| Crystal | Symmetry | Case | Method | Remark | Highest zone-center phonon frequency [cm⁻¹] |
|---|---|---|---|---|---|
| Ca2BiSb2 | Immm | +2.4% biaxial strain parallel to (100), zero out-of-plane strain | DFT (PBEsol) | without LO-TO splitting | 169 |
| CdZn2Se3 | P3m1 | - | DFT (PBEsol) | without LO-TO splitting | 237 |
| Nb2WO8 | Cm | - | DFT (PBEsol) | without LO-TO splitting | 968 |
| Ca3Se2Te | P-3m1 | at 2 GPa | PET-OMAD-S (machine-learned potential) | without LO-TO splitting | 257 |
| VWRhPt | Pmmm | - | PET-OMat-S (machine-learned potential) | without LO-TO splitting | 227 |
| Zr3SeS5 | R3 | -0.5% biaxial strain in the (0001) plane | HSE06+D3 | without LO-TO splitting | 338 |
| Cd4SeTe3 | Cmmm | - | DFT-LDA | without LO-TO splitting | 140 |
| Mg2Zn3Al | R-3m | -0.8% biaxial strain in the (0001) plane | r2SCAN meta-GGA | without LO-TO splitting | 352 |